DFT results

Q: What does LDA give for the (111) surface of antifluorite Li2S in Fm-3m (9.9 Å film)?
A: The ionisation energy is 4.8 eV.

Q: What does LDA give for a two-dimensional (2D) nanosheet of γ-InSe in R3m (1 layer)?
A: The ionisation energy is 6.2 eV.

Q: What does HSE06@PBE give for a neutral tellurium-site vacancy (V$_{\mathrm{Te}}$) (site 7 of 9) in a sheet of Bi$_{5}$SbTe$_{9}$ (30-atom cell)?
A: The ionisation energy is 5.2 eV.

Q: What does optB88-vdW give for a sheet of BiSbTe3 in P2/m (2 layers)?
A: The ionisation energy is 5.0 eV.

Q: What does PBE give for the (001) wolframite NiWO$_{4}$ surface (5.0 Å film)?
A: The ionisation energy is 6.5 eV.

Task: estimate the PBEsol result for the (11-20) surface of InGaSb2 in P3m1 (8.9 Å film).
Answer: ionisation energy 4.8 eV

Q: What does HSE06 give for a two-dimensional (2D) nanosheet of HfSe$_{2}$?
A: The ionisation energy is 5.9 eV.

Task: estimate the rev-vdW-DF2 result for a two-dimensional (2D) nanosheet of H$_{4}$CdZnO$_{4}$ in P2/m (1 layer).
Answer: ionisation energy 4.4 eV